{"formula": "(110) PtPdZn₄ surface", "sg": "No. 12", "case": "slab thickness = 13.4 Å", "xc": "DFT (r2SCAN)", "mean distance to the nearest neighbour [Å]": 2.618, "distance between the film's outermost nuclei [Å]": 12.12, "shortest distance between two atoms [Å]": 2.568}
{"formula": "Ba2Ag4Sn3Bi", "sg": "P-4m2", "xc": "DFT (PBEsol)", "density of states within about 0.4 eV of the Fermi level [states/eV per atom]": 0.447}
{"formula": "BaUTe4", "sg": "C2/m", "xc": "DFT (r2SCAN)", "remark": "doubtful", "magnetic moment [μB/atom]": 0.4}
{"formula": "Pt₅Sn₂", "sg": "No. 123", "xc": "hybrid DFT (HSE06)", "formation energy [eV/atom]": -0.5}
{"formula": "Au5BiS4", "sg": "P-1", "case": "(100) surface, 12.1 Å film", "xc": "r²SCAN+SOC", "remark": "doubtful: it includes the strain energy of another functional's geometry", "surface energy [J/m2]": 0.2}
{"formula": "FeIr₃Ag₂Rh₁₀", "sg": "No. 99", "case": "middle dopant–dopant configuration", "xc": "hybrid DFT (HSE06)", "density of states within about 0.4 eV of the Fermi level [states/eV per atom]": 0.749, "spin polarisation near the Fermi level [%]": -7.87, "largest spin moment on one atom [μB]": 3.665}
{"formula": "Ag₃In₂Sn₂", "sg": "No. 12", "xc": "rev-vdW-DF2", "calculated band gap [eV]": 0.0}
{"formula": "ordered PbS₀.₂₅Se₀.₅Te₀.₂₅", "sg": "No. 123", "xc": "DFT (r2SCAN)", "volume [Å³/atom]": 30}
{"formula": "TiNbRuAl₅", "sg": "No. 123", "xc": "PBEsol+DMFT", "calculated band gap [eV]": 0.0}
{"formula": "LiNbO3-type ZnTiO₃", "xc": "HISS+SOC", "calculated widest gap near the Fermi level [eV]": 5.372, "calculated gap between filled and empty levels [eV]": 5.372, "expt.": "ZnTiO3 (R-3): band gap 3.1 eV"}
{"formula": "CaZnSbH", "sg": "R-3m", "case": "(11-20) surface, 10.8 Å film", "xc": "hybrid DFT (HSE06)", "electron affinity [eV]": 3.0}
{"formula": "ScNi", "case": "thin (110)-oriented layer, thickness ≈ 9 Å, Pd substituted for the outermost Ni", "xc": "DFT-LDA", "density of states within about 0.2 eV of the Fermi level [states/eV per atom]": 0.697}
{"formula": "NbMoSi", "sg": "P-62m", "xc": "DFT (r2SCAN)", "density of states within about 0.2 eV of the Fermi level [states/eV per atom]": 0.371}
{"formula": "ScPt₂In", "sg": "No. 225", "xc": "hybrid DFT (HSE06)", "calculated band gap [eV]": 0.0}
{"formula": "(110) XA-type Mn₂FeAl surface", "case": "slab thickness = 6.0 Å", "xc": "MACE-MPA-0 (machine-learned potential)", "surface energy [J/m2]": 2.1}
{"formula": "MnCo₃Ni₃", "sg": "No. 176", "xc": "hybrid DFT (HSE06)", "remark": "doubtful: it includes the strain energy of another functional's geometry", "formation energy [eV/atom]": -0.1}